First-principles data

| crystal | space group | case | experimental value | theory | result |
|---|---|---|---|---|---|
| CdSnZn2Te4 | I-4 | - | - | DFT (PBEsol) | photon energy at which the absorption coefficient reaches 10 μm⁻¹ 1.398 eV; optical reflectivity at a wavelength of 589 nm 31.52 %; real part of the complex refractive index at 589 nm 3.307; optical extinction coefficient at a wavelength of 589 nm 0.876; real part of the complex refractive index at 193 nm 1.188; optical extinction coefficient at a wavelength of 193 nm 2.062 |
| Cd2Pb2SeTe3 | Amm2 | - | - | HSE06 hybrid DFT | photon energy at which the absorption coefficient reaches 10 μm⁻¹ 2.196 eV; optical reflectivity at a wavelength of 589 nm 32.06 %; real part of the complex refractive index at 589 nm 3.590; optical extinction coefficient at a wavelength of 589 nm 0.262; real part of the complex refractive index at 193 nm 1.141; optical extinction coefficient at a wavelength of 193 nm 1.812 |
| Cu4Hf2Se5S | Pm | - | - | DFT-LDA | photon energy at which the absorption coefficient reaches 10 μm⁻¹ 1.566 eV; optical reflectivity at a wavelength of 589 nm 41.91 %; real part of the complex refractive index at 589 nm 4.054; optical extinction coefficient at a wavelength of 589 nm 1.540; real part of the complex refractive index at 193 nm 1.973; optical extinction coefficient at a wavelength of 193 nm 1.825 |
| Sr2ZrO2S2 | I4/mmm | - | - | mBJ | photon energy at which the absorption coefficient reaches 10 μm⁻¹ 3.778 eV; optical reflectivity at a wavelength of 589 nm 14.88 %; real part of the complex refractive index at 589 nm 2.256; optical extinction coefficient at a wavelength of 589 nm 0.000; real part of the complex refractive index at 193 nm 2.584; optical extinction coefficient at a wavelength of 193 nm 1.180 |
| Ba2SnO2S2 | P21/m | - | - | HSEsol | photon energy at which the absorption coefficient reaches 10 μm⁻¹ 4.285 eV; optical reflectivity at a wavelength of 589 nm 13.45 %; real part of the complex refractive index at 589 nm 2.158; optical extinction coefficient at a wavelength of 589 nm 0.000; real part of the complex refractive index at 193 nm 2.559; optical extinction coefficient at a wavelength of 193 nm 1.232 |
| Sn3GeO8 | Immm | - | - | HSE06 hybrid DFT | photon energy at which the absorption coefficient reaches 10 μm⁻¹ 5.137 eV; optical reflectivity at a wavelength of 589 nm 9.574 %; real part of the complex refractive index at 589 nm 1.896; optical extinction coefficient at a wavelength of 589 nm 0.000; real part of the complex refractive index at 193 nm 2.101; optical extinction coefficient at a wavelength of 193 nm 0.255 |
| Li2CuPS4 | I-42m | - | - | r2SCAN meta-GGA | photon energy at which the absorption coefficient reaches 10 μm⁻¹ 2.485 eV; optical reflectivity at a wavelength of 589 nm 22.04 %; real part of the complex refractive index at 589 nm 2.770; optical extinction coefficient at a wavelength of 589 nm 0.004; real part of the complex refractive index at 193 nm 2.344; optical extinction coefficient at a wavelength of 193 nm 1.094 |
| Sr2CaB6O12 | R-3 | - | - | r2SCAN meta-GGA | photon energy at which the absorption coefficient reaches 10 μm⁻¹ 7.444 eV; optical reflectivity at a wavelength of 589 nm 6.212 %; real part of the complex refractive index at 589 nm 1.664; optical extinction coefficient at a wavelength of 589 nm 0.000; real part of the complex refractive index at 193 nm 1.944; optical extinction coefficient at a wavelength of 193 nm 0.033 |
| paratellurite (tellurium dioxide) | - | biaxially strained by +3% in the (001) plane | unstrained TeO2 (P41212): refractive index 2.35 | r2SCAN meta-GGA | photon energy at which the absorption coefficient reaches 10 μm⁻¹ 3.715 eV; optical reflectivity at a wavelength of 589 nm 16.65 %; real part of the complex refractive index at 589 nm 2.379; optical extinction coefficient at a wavelength of 589 nm 0.000 |
| HgSnSeTe | P63mc | - | - | DFT-LDA | photon energy at which the absorption coefficient reaches 10 μm⁻¹ 1.341 eV; optical reflectivity at a wavelength of 589 nm 39.22 %; real part of the complex refractive index at 589 nm 3.823; optical extinction coefficient at a wavelength of 589 nm 1.378; real part of the complex refractive index at 193 nm 1.213; optical extinction coefficient at a wavelength of 193 nm 1.899 |
| Y2TaNbO8 | P2 | - | - | r2SCAN meta-GGA | photon energy at which the absorption coefficient reaches 10 μm⁻¹ 4.783 eV; optical reflectivity at a wavelength of 589 nm 14.30 %; real part of the complex refractive index at 589 nm 2.216; optical extinction coefficient at a wavelength of 589 nm 0.000; real part of the complex refractive index at 193 nm 2.409 |
| BaSiF6 (barium hexafluorosilicate) | R-3 | - | - | r2SCAN meta-GGA | photon energy at which the absorption coefficient reaches 10 μm⁻¹ 9.471 eV; optical reflectivity at a wavelength of 589 nm 3.485 %; real part of the complex refractive index at 589 nm 1.459; optical extinction coefficient at a wavelength of 589 nm 0.000; real part of the complex refractive index at 193 nm 1.538; optical extinction coefficient at a wavelength of 193 nm 0.000 |